DFT results

Rb4P21I in Cmcm, no. 63 by r2SCAN+rVV10 -> mean atoms-in-molecules (AIM) charge on Rb 0.81 e, mean atoms-in-molecules (AIM) charge on P -0.12 e, mean atoms-in-molecules (AIM) charge on I -0.82 e
CsFeI3 in C2/c, no. 15 by r2SCAN+U+rVV10 -> mean atoms-in-molecules (AIM) charge on Cs 0.84 e, mean atoms-in-molecules (AIM) charge on Fe 1.08 e, mean atoms-in-molecules (AIM) charge on I -0.64 e
La2ScInO in P4/mmm, no. 123 by r2SCAN meta-GGA -> mean atoms-in-molecules (AIM) charge on La 1.11 e, mean atoms-in-molecules (AIM) charge on Sc 1.10 e, mean atoms-in-molecules (AIM) charge on In -1.81 e, mean atoms-in-molecules (AIM) charge on O -1.52 e
Ho(SeO3)Cl in Pnma, no. 62 by r2SCAN meta-GGA -> mean atoms-in-molecules (AIM) charge on Ho 2.26 e, mean atoms-in-molecules (AIM) charge on Se 2.14 e, mean atoms-in-molecules (AIM) charge on Cl -0.77 e, mean atoms-in-molecules (AIM) charge on O -1.21 e